Simulation summary

Task: estimate the RPBE ΔSCF on r²SCAN+rVV10 geometries result for a surface Ti atom (bonded to 5 N, and to O of the adsorbate; 0.2 Å above the adsorbate-free surface's top heavy atom) beside intact adsorbed MeCHO on clean TiN(100) (θ = 0.86 nm⁻²) (remark: its lab check passed, but had no case like this; its calibration, in a metal, may not carry over).
Answer: Ti 2p3/2 binding energy (referenced to the Fermi level, calibrated to one measured line) 455.41 eV

Q: What does PBEsol ΔSCF on r²SCAN+rVV10 geometries give for a surface Ti atom (bonded to H and 7 Si, and to C and Al of the adsorbate; 0.1 Å above the adsorbate-free surface's top heavy atom) beside intact adsorbed AlMe2Cl on bare C54-phase TiSi$_2$(001) (θ = 0.64 nm⁻²) (remark: its lab check passed, but had no case like this; the thin slab distorts; the surface is metastable, as it has a lower form; its calibration, in a metal, may not carry over; at best metastable, as a reacted form is lower)?
A: The Ti 2p3/2 binding energy (referenced to the Fermi level, calibrated to one measured line) is 454.02 eV.